Simulation summary

chlorinated m-HfO2(-111), Cl areal density 9.2 × 10¹⁴ cm⁻², ligand transfer Cl* + CF3COOH → CF3COO* + HCl, which hands CF3COO to a top Hf atom (originally bonded to 4 O and 3 Cl), lateral cell area of 1.31 nm² by rev-vdW-DF2//r2SCAN+rVV10 (remark: r2SCAN+rVV10 missed its lab check on barriers; a lower path may exist; includes the strain of a crowded layer) -> activation barrier (from the adsorbed state) 1.33 eV, transition-state energy (relative to the separated reactants) 0.87 eV, overall barrier (largest rise from any state to a later one, desorption included) 1.33 eV
clean In0.5Ga0.5As(110) with adsorbed MoCl5, molecular adsorption, coverage 0.69 nm⁻² by HSE06-D3//r2SCAN+rVV10 (remark: the same calculation in r2SCAN+rVV10 missed its lab check; partly dissociated, with a bond stretched by over 18%; the alloy is an ordered stand-in) -> adsorption energy (negative if bound) -2.85 eV
HfZrO4 in Pc, N on O's site next to Sc on Hf's site, polar orthorhombic phase, Hf and Zr in alternate (001) planes, charge +3, at a 3-fold site of O, C1 symmetry, local vibrational mode: the 2nd highest of 2, an asymmetric O-N-O stretch by DFT-r2SCAN (remark: its lab check passed, but had no case like this) -> harmonic wavenumber 918 cm-1, harmonic wavenumber (¹⁵N in place of ¹⁴N at the defect's N) 901 cm-1
aqueous-phase [Ru(C3H4N2)2(H2O)4]2+, octahedral, singlet, ligand bound by 2 ring N, protonated at ring N ×2; ligand, in any protonation state: pyrazole by ωB97M-V/SMD//B3LYP-D4 with no outer waters -> Wiberg bond order from Ru to the ligand's ring N 0.47, lowest Wiberg bond order from Ru to water 0.23, highest Wiberg bond order from Ru to water 0.30
hexagonal gallium(III) nitride, Na_Ga, charge state +1, 3 unpaired electrons, free-carrier scattering neglected, defect concentration 1 × 10²⁰ cm⁻³, directionally averaged by HSE06 (partly with r2SCAN force constants) + T-matrix and Boltzmann transport (remark: the same calculation in r2SCAN missed its lab check on dopants that give free carriers; the defect's scattering is probably a little low; leaves out scattering by the defect's spin or reorientation; the change in the bonds probably reaches beyond the atoms calculated; from a small supercell, whose images affect the defect strongly) -> lattice thermal conductivity at 300 K (with only the defect's force-constant change) 76.1 W/(m K)
bare (0001)-oriented cobalt surface, intact adsorbed MgCp2, areal coverage of 1.19 per square nanometer by r2SCAN on r2SCAN+rVV10 geometries (remark: partly dissociated, with a bond stretched by over 18%; at best metastable, as a reacted form is lower) -> work function with the adsorbate 3.59 eV
monoclinic ZrO2 in P21/c, La on Zr's site next to Nb on Zr's site, charge +1, spin 1/2, about C1 symmetry, nucleus: Nb with 7 O at 1.87 to 2.30 Å, part of the defect, 4.65 Å from the atom with the most spin by DFT-HSE06 (remark: a lower, rearranged state exists) -> net spin on the atom (in its Voronoi cell) 0.000 electrons
RuAl (ruthenium aluminide) in #221, Sc diffusing by the vacancy mechanism, on the Al sublattice, in a pair with one Al vacancy by PBEsol on r2SCAN geometries (remark: not checked against measurements; a structure wasn't relaxed in its final electronic state; the vacancy wasn't relaxed in its final electronic state; in the lowest pair an atom of Ru has filled the Al vacancy and left its own site empty) -> solute-vacancy binding energy (positive if they attract) 0.17 eV
nitrogen-containing SiO2 on the ±(0001) surfaces of 4H-SiC, Si atom (bonded to 1 H at 1.71 Å and 3 C at 1.83 to 1.85 Å; bonded to the added H; 0.9 Å into the 4H-SiC from the interface at the Si face (0001) of 4H-SiC) at an O vacancy with added H (charge +1; 0.8 Å into the amorphous SiO2 from the interface at the Si face (0001) of 4H-SiC) in a stack by DFT-HSE06 (remark: one small model of the interface; a lower structure may be missing) -> intrinsic-atomic-orbital (IAO) charge of Si (ground state) 1.06 e
hydroxylated α-Al2O3 substrate, (0001) face, bridging OH site density 15.3 nm⁻², reaction O-H* + AlBr3 → O-AlBr2* + HBr (first ligand exchange), 1.37 nm² slab cell by RPBE//r2SCAN+rVV10 (remark: not checked against measurements) -> reaction energy (from the separated reactants to the separated products, at the best site found) -0.82 eV
hydroxylated α-cristobalite SiO2(101) (single silanols, 4.9 OH/nm²), band of the antisymmetric C-H stretch of CH3 bonded to Hf (2 modes per cell) at the reacting site after the step O-H* + Hf(MeCp)2Me(OMe) → O-Hf(MeCp)2Me* + MeOH, lateral cell size 1.6 nm² by r2SCAN+rVV10 (remark: not checked against measurements; the product may have lower forms) -> infrared intensity (per cell, field normal to the surface) 9.3 km/mol
the reaction Rh(MeCp)(chd)* → Rh(cyclo[C(CH2)CHCHCHCH])(chd)* + H* on Rh(100), chd: 1,3-cyclohexadiene by r2SCAN+rVV10//rev-vdW-DF2 (remark: the same calculation in rev-vdW-DF2 missed its lab check) -> energy of the transition state relative to the gas-phase reactant -1.88 eV
BHI2* on Mo(111) by detailed balance with unit sticking on r2SCAN+rVV10//rev-vdW-DF2 (remark: the same calculation in rev-vdW-DF2 missed its lab check on binding energies; some starts fell apart, so it may be short-lived) -> log10 of the desorption rate constant in s⁻¹ (200 °C) 1.0, log10 of the desorption rate constant in s⁻¹ (300 °C) 3.6, log10 of the desorption rate constant in s⁻¹ (400 °C) 5.4
a 6-atom Fe cluster on bare Si(100), with buckled dimers (p(2×2)), unreacted with the surface by r2SCAN+rVV10 (remark: this method missed its lab check; an atom lies within the surface; the lowest form lies wholly beneath the top layer; a larger cell may hold a lower, longer shape; the program warned about an electronic state; its magnetic state differs between methods; the flat form isn't level) -> energy of the heaped or upright form less the flat-lying form 0.09 eV
amorphous indium zinc oxide with an atomic In:Zn ratio of 1:2, O atom (bonded to 2 In and 2 Zn; to 1 In and 3 Zn without the defect; 2.46 Å from the defect) at an O vacancy holding one H (charge +1; as H on metal; the missing O was bonded to 1 In and 3 Zn; nearest metals Zn at 1.9 Å, Zn at 1.9 Å, In at 2.4 Å, Zn at 2.8 Å and In at 3.0 Å) by DFT-r2SCAN (remark: not checked against measurements; a learned potential made the glass; includes a lasting rearrangement of the glass; without the cell's charged background, about 0.2 eV higher per unit of positive charge; with the core hole its sign may differ) -> initial-state O 1s binding-energy shift (relative to its element's mean in the defect-free film) 0.20 eV, initial-state O 1s binding-energy shift (relative to the same atom without the defect) 0.23 eV
aqueous equilibrium [Ce(C6H4O2)2(H2O)4]⁻ ⇌ [Ce(C6H4O2)2(OH)(H2O)]²⁻ + 2 H2O + H⁺, ligand, in any protonation state: catecholate by r2SCAN-D4/SMD//B3LYP-D4 with no outer waters and a literature proton hydration energy (remark: the same calculation in ωB97M-V/SMD missed its lab check; the method's mean absolute error on like measurements is 4.0 log units; Ce's f orbital was held fixed, which can move it by several kJ/mol) -> pKa at 25 °C 12.9
bond cleavage in SiH2Cl2* yielding SiHCl2* and H* on the Co/Si-terminated (100) facet of CoSi decorated with Si adatoms at 13.7 nm⁻², simulation cell of 1.17 nm² in the surface plane by r2SCAN+rVV10//rev-vdW-DF2 (remark: the same calculation in rev-vdW-DF2 missed its lab check on clean surfaces' barriers; the slab's lower magnetic state isn't used) -> activation barrier from the adsorbed reactant 0.50 eV, reverse activation barrier from the separately adsorbed products 1.53 eV, energy of the transition state relative to the gas-phase reactant 0.08 eV
gas-phase reaction SiBr(NH2)3 + NH3 → Si(NH2)4 + HBr by PBE0-D3(BJ)//ωB97X-D3(BJ) -> reaction enthalpy at 298 K 39.6 kJ/mol
4H-silicon carbide in #186, (C_Si–C_Si) defect complex, 4H polytype, charge +1, spin 1/2, on the quasi-cubic site of Si and the quasi-cubic site of Si, about C1 symmetry, nucleus: Si with 4 C at 1.87 to 1.90 Å, 1.9 Å from the atom with the most spin by PBEsol on HSE06 geometries -> net spin on the atom (in its Voronoi cell) 0.011 electrons
bare GaAs(110), recoil ejection of As from the surface, kick 50° from the outward normal at a random open azimuth to the As atom, which has 3 As-Ga bonds to the surface and is outermost, 1.35 nm² cell at 0 K by r2SCAN molecular dynamics (remark: not checked against measurements; it probably has to squeeze past another atom; a weaker kick sends it skimming sideways, and might free it in the end; from the kinematics of one elastic head-on hit from behind, so not a sputtering threshold) -> minimum He ion energy to give the threshold recoil 50.9 eV, minimum Ne ion energy to give the threshold recoil 14.7 eV, minimum Ar ion energy to give the threshold recoil 10.8 eV, minimum Kr ion energy to give the threshold recoil 9.83 eV, minimum Xe ion energy to give the threshold recoil 10.6 eV, minimum electron energy to give the threshold recoil 266 keV
amorphous As2Se3, reaction As-Se + NH3 → As-NH2 + H-Se of one molecule with one As-Se bond, at one 2.41 Å bond picked as typical, with the attacked As bonded to 3 Se, and the leaving Se to 2 As at an angle of 94° to the bond, with the molecule beside it, before it reacts by r2SCAN+rVV10 (remark: a learned potential made the glass; other bonds change too) -> Bader charge of the attacked As 0.50 e, Bader charge of the leaving Se -0.41 e, Bader charge of the molecule's N -1.25 e, Bader charge of the transferred H 0.47 e
amorphous gallium zinc oxide with an atomic Ga:Zn ratio of 5:1, O atom (bonded to 1 Ga and 2 Zn at 1.86 to 1.93 Å), no defects, quench #4 by DFT-r2SCAN (remark: such values missed their lab check; a learned potential made the glass) -> quadrupole coupling C_Q of ¹⁷O 5.32 MHz, field-gradient asymmetry η 0.56
reaction Ta(N(CH3)2)2* → Ta(N(CH3)2)* + N(CH3)2* on Al-terminated Al3Ta(110) precovered with 17.2 Al per nm², simulation cell of 1.4 nm² in the surface plane by harmonic transition-state theory on optB88-vdW//rev-vdW-DF2 (remark: the same calculation in rev-vdW-DF2 missed its lab check on clean surfaces' barriers; the surface itself rearranges; an adsorbed state may be short-lived; a lower path, on which other bonds change too, may exist) -> log10 of the backward rate constant in s⁻¹ (300 °C, per site at unit coverages) 3.7
reaction Ir(EtCp)(cod)* → Ir(cyclo[CH2CH2CHCHCH2CHCHCH])(EtCp)* + H* on Ir(100), cod: 1,5-cyclooctadiene by RPBE//rev-vdW-DF2 -> energy of the transition state relative to the gas-phase reactant 0.89 eV